Compound	Space group	Case	Functional	Remark	Result
monoclinic HfO2	P21/c	In on Hf's site next to In on Hf's site, charge 0	r²SCAN	-	net Bader charge of one oxygen atom located 3.9 Å from the centre of the defect -1.34 e; net Bader charge of one hafnium atom located 4.2 Å from the centre of the defect 2.65 e; 2-atom average of the Hf net atomic charge (Bader) at 4.5 Å from the defect center 2.65 e; net Bader charge of one oxygen atom located 5.4 Å from the centre of the defect -1.34 e; net Bader charge of one oxygen atom located 5.7 Å from the centre of the defect -1.30 e
hydroxylated α-Al2O3(0001), with 15.3 bridging OH per nm²	-	surface O atom (bonded to H and 2 Al, and to Al of the adsorbate; 0.1 Å above the adsorbate-free surface's top heavy atom) beside the adsorbed product of the step O-H* + O-AlBr2* → (O)2AlBr* + HBr (earlier: AlBr3 monomer binds at O-H and loses Br as HBr), coverage 0.73 per nm²	r2SCAN on r2SCAN+rVV10 geometries	the product may have lower forms	initial-state Bader charge of O (no core hole) -1.52 e; Bader charge of O with the core hole (hole charge included) -0.96 e
α-quartz SiO2	-	hafnium-on-silicon substitution adjacent to a missing oxygen atom (Hf_Si–v_O), charge +2, atom: O with 1 Si at 1.61 Å and 1 Hf at 1.94 Å, 1.9 Å from the defect	r²SCAN	-	ground-state partial charge on oxygen from Bader analysis -1.38 e; shift in the QTAIM atomic charge of O from its value in the defect-free crystal 0.24 e
hydroxylated hexagonal La2O3(0001) with a surface OH concentration of 10.0 × 10¹⁴ cm⁻²	-	surface O atom (bonded to H and 2 La, and to Ti of the adsorbate; 0.1 Å above the adsorbate-free surface's top heavy atom) beside the adsorbed product of the step O-Ti(NMe2)3* + H2O → O-Ti(NMe2)2(OH)* + HNMe2 (earlier: Ti(NMe2)4 binds at O-H and loses NMe2 as HNMe2), coverage 0.83 × 10¹⁴ cm⁻²	r2SCAN on r2SCAN+rVV10 geometries	one of several forms of this termination; the surface is metastable, as it has a lower form; the product may have lower forms; a little less sure, as it converged slowly	Bader charge of O with the core hole (hole charge included) -0.84 e